First-principles data

Q: What does r2SCAN give for Ag₂ZnGa₃ intermetallic (C2/m)?
A: The volume is 16.7 Å³/atom.

Q: What does r2SCAN give for K2B2Se3O10 (Pnma)?
A: The volume is 15.6 Å³/atom.

Q: What does r2SCAN+U give for LaMoO₄ (lanthanum molybdenum oxide) (Cmcm)?
A: The volume is 15.2 Å³/atom.

Task: estimate the r2SCAN+U result for Cu₂Ge₃O₈ (C2/m).
Answer: volume 10.3 Å³/atom

Task: estimate the r2SCAN+rVV10 result for Eu₂YbN₂ (europium ytterbium nitride) (P3̄m1).
Answer: volume 19.5 Å³/atom

Task: estimate the r2SCAN result for Ta3NbW (C2/m).
Answer: volume 17.5 Å³/atom

Task: estimate the r2SCAN+U result for Li₄Ni₃Fe₃Sn₂O₁₆ (Cm).
Answer: volume 10.1 Å³/atom

Q: What does r2SCAN+rVV10 give for Cs8OI3Br3 (R-3m)?
A: The volume is 52.4 Å³/atom.

Q: What does r2SCAN+rVV10 give for Y₆GaAs₂ (yttrium gallium arsenide) (P6̄2m)?
A: The volume is 25.3 Å³/atom.

Q: What does r2SCAN give for kappa-phase Zr₉Mo₄B?
A: The volume is 19.8 Å³/atom.

Task: estimate the r2SCAN+rVV10 result for BaLa₅S₆ (barium lanthanum sulfide) (C2/m).
Answer: volume 26.2 Å³/atom

Q: What does r2SCAN give for Rb₂YCu₃F₁₂ (rubidium yttrium copper fluoride) (C2)?
A: The volume is 15.6 Å³/atom.

Task: estimate the r2SCAN+rVV10 result for HfZrBiSb (hafnium zirconium bismuth antimonide) (P6̄m2).
Answer: volume 25.1 Å³/atom

Q: What does r2SCAN+rVV10 give for BaPdPtBi₂ intermetallic (P2₁/m)?
A: The volume is 26.0 Å³/atom.

Task: estimate the r2SCAN result for MgRu₂Al₃ intermetallic (P4/mmm).
Answer: volume 14.7 Å³/atom

Q: What does r2SCAN give for IrPd3Ga4 (R3)?
A: The volume is 14.6 Å³/atom.

Task: estimate the r2SCAN+rVV10 result for Ac₄RhPtBr₂ (actinium rhodium platinum bromide) (P2/m).
Answer: volume 33.5 Å³/atom

Task: estimate the r2SCAN result for Ba₆Sn₂F (barium tin fluoride) (P2₁/c).
Answer: volume 43.5 Å³/atom

Task: estimate the r2SCAN result for Hf₆Co₂Pt intermetallic (Immm).
Answer: volume 18.6 Å³/atom

Q: What does r2SCAN give for Y₇S₈ (yttrium sulfide) (Fm3̄m)?
A: The volume is 22.4 Å³/atom.

Q: What does r2SCAN give for TiCoNi₂ intermetallic (P4/mmm)?
A: The volume is 11.4 Å³/atom.

Q: What does r2SCAN give for Ba₃LaRh₂O₉ (barium lanthanum rhodium oxide) (P3̄m1)?
A: The volume is 14.7 Å³/atom.

Q: What does r2SCAN+U give for Cu2FeO4 (I41/amd)?
A: The volume is 11.0 Å³/atom.

Task: estimate the r2SCAN result for half-Heusler LiAlSn (F4̄3m).
Answer: volume 21.9 Å³/atom

Task: estimate the r2SCAN result for ZrB (zirconium boride) (Pnma).
Answer: volume 13.6 Å³/atom

Q: What does r2SCAN give for Ba₇Sc(BO₃)₆ (R3̄)?
A: The volume is 15.0 Å³/atom.

Q: What does r2SCAN give for LaRh₂As₂ (lanthanum rhodium arsenide) (P4/nmm)?
A: The volume is 18.6 Å³/atom.

Q: What does r2SCAN give for LaNiSb (lanthanum nickel antimonide) (F4̄3m)?
A: The volume is 24.0 Å³/atom.

Q: What does r2SCAN+rVV10 give for BaCuTe₂Se₄ (I4̄2m)?
A: The volume is 27.2 Å³/atom.

Task: estimate the r2SCAN result for Na2MgPt2O6 (C2/m).
Answer: volume 11.9 Å³/atom

Task: estimate the r2SCAN result for ZrInSn intermetallic (Cmcm).
Answer: volume 22.7 Å³/atom

Task: estimate the r2SCAN result for Ba2RhO4 (I4/mmm).
Answer: volume 15.3 Å³/atom